Simulation summary

Formula, Space group, Method, Result
CsCaTbBr₆ (cesium calcium terbium bromide), "P3̄1c, no. 163", r2SCAN+rVV10, electron density-of-states effective mass 12 m₀; effective conduction band density of states (300 K) 1.1e+21 per cm³; CB1–CB2 separation 0.00 eV; m_h* 5.2 m₀; valence-band density-of-states effective mass 11 m₀; valence band effective density of states N_v at 300 K 9e+20 per cm³
RbMnF₄ (rubidium manganese fluoride), "P2₁/c, no. 14", r2SCAN+U, electron density-of-states effective mass 9.6 m₀; effective conduction band density of states (300 K) 7.4e+20 per cm³; energy separation to the next conduction band of the same spin 0.00 eV; energy separation to the opposite-spin conduction band minimum 1.78 eV; m_h* 4.4 m₀; valence-band density-of-states effective mass 4.1 m₀
KB21H18, C2, r2SCAN, electron density-of-states effective mass 8.8 m₀; effective conduction band density of states (300 K) 6.5e+20 per cm³; CB1–CB2 separation 0.01 eV; m_h* 20 m₀; valence-band density-of-states effective mass 16 m₀; valence band effective density of states N_v at 300 K 1.6e+21 per cm³
SrTiO3, P63/mmc, r2SCAN, electron density-of-states effective mass 0.75 m₀; effective conduction band density of states (300 K) 1.6e+19 per cm³; CB1–CB2 separation 0.17 eV; m_h* 1.7 m₀; valence-band density-of-states effective mass 1.8 m₀; valence band effective density of states N_v at 300 K 5.8e+19 per cm³
C₉H₆O₄, "P2₁/c, no. 14", r2SCAN+rVV10, electron density-of-states effective mass 8.3 m₀; effective conduction band density of states (300 K) 6e+20 per cm³; CB1–CB2 separation 0.00 eV; m_h* 6.8 m₀; valence-band density-of-states effective mass 10 m₀; valence band effective density of states N_v at 300 K 8.1e+20 per cm³
silver hexafluorophosphate (AgPF₆), "R3̄m, no. 166", r2SCAN+rVV10, electron density-of-states effective mass 0.58 m₀; effective conduction band density of states (300 K) 1.1e+19 per cm³; m_h* 16 m₀; valence-band density-of-states effective mass 34 m₀; valence band effective density of states N_v at 300 K 5e+21 per cm³; energy separation between the two highest valence bands 0.00 eV
CuNpF₆ (copper neptunium fluoride), "I4/m, no. 87", r2SCAN, electron density-of-states effective mass 5.2 m₀; effective conduction band density of states (300 K) 2.9e+20 per cm³; energy separation to the next conduction band of the same spin 1.11 eV; energy separation to the opposite-spin conduction band minimum 0.00 eV; valence-band density-of-states effective mass 25 m₀; valence band effective density of states N_v at 300 K 3.1e+21 per cm³
NaPuSnCl₆ (sodium plutonium tin chloride), "P3̄1c, no. 163", r2SCAN+rVV10, electron density-of-states effective mass 10 m₀; effective conduction band density of states (300 K) 8e+20 per cm³; energy separation to the next conduction band of the same spin 0.00 eV; energy separation to the opposite-spin conduction band minimum 1.53 eV; valence-band density-of-states effective mass 26 m₀; valence band effective density of states N_v at 300 K 3.2e+21 per cm³
Tl₂Ni(SeO₃)₂, "C2/m, no. 12", r2SCAN+U+rVV10, electron density-of-states effective mass 14 m₀; effective conduction band density of states (300 K) 1.3e+21 per cm³; energy separation to the next conduction band of the same spin 1.19 eV; m_h* 3.3 m₀; valence-band density-of-states effective mass 4.5 m₀; valence band effective density of states N_v at 300 K 2.4e+20 per cm³
La₆CmO₁₂, "R3̄, no. 148", r2SCAN, electron density-of-states effective mass 4.1 m₀; effective conduction band density of states (300 K) 2.1e+20 per cm³; energy separation to the next conduction band of the same spin 0.00 eV; energy separation to the opposite-spin conduction band minimum 1.65 eV; m_h* 7.4 m₀; valence-band density-of-states effective mass 14 m₀
C₇H₁₆ClNO₄, "P2₁, no. 4", r2SCAN+rVV10, electron density-of-states effective mass 2.7 m₀; effective conduction band density of states (300 K) 1.1e+20 per cm³; CB1–CB2 separation 0.38 eV; m_h* 11 m₀; valence-band density-of-states effective mass 15 m₀; valence band effective density of states N_v at 300 K 1.4e+21 per cm³
ordered Sr₀.₅Ca₀.₅O₂, "C2, no. 5", r2SCAN, electron density-of-states effective mass 2.9 m₀; effective conduction band density of states (300 K) 1.3e+20 per cm³; CB1–CB2 separation 1.02 eV; m_h* 1.9 m₀; valence-band density-of-states effective mass 2.2 m₀; valence band effective density of states N_v at 300 K 8.2e+19 per cm³
C₅H₁₂GaN, "P2₁/c, no. 14", r2SCAN+rVV10, electron density-of-states effective mass 3.3 m₀; effective conduction band density of states (300 K) 1.5e+20 per cm³; CB1–CB2 separation 0.00 eV; m_h* 1.8 m₀; valence-band density-of-states effective mass 2.1 m₀; valence band effective density of states N_v at 300 K 7.5e+19 per cm³
beryllium telluride (BeTe), "P4₂/mnm, no. 136", r2SCAN, electron density-of-states effective mass 0.69 m₀; effective conduction band density of states (300 K) 1.4e+19 per cm³; CB1–CB2 separation 1.62 eV; m_h* 0.58 m₀; valence-band density-of-states effective mass 1.3 m₀; valence band effective density of states N_v at 300 K 3.9e+19 per cm³
strontium hydride fluoride (SrHF), "P4/nmm, no. 129", r2SCAN, electron density-of-states effective mass 0.68 m₀; effective conduction band density of states (300 K) 1.4e+19 per cm³; CB1–CB2 separation 2.63 eV; m_h* 1.2 m₀; valence-band density-of-states effective mass 1.1 m₀; valence band effective density of states N_v at 300 K 3.1e+19 per cm³
C₁₄H₁₀BrN₃, "Cc, no. 9", r2SCAN+rVV10, electron density-of-states effective mass 4.6 m₀; effective conduction band density of states (300 K) 2.5e+20 per cm³; CB1–CB2 separation 0.01 eV; m_h* 4.2 m₀; valence-band density-of-states effective mass 7.0 m₀; valence band effective density of states N_v at 300 K 4.7e+20 per cm³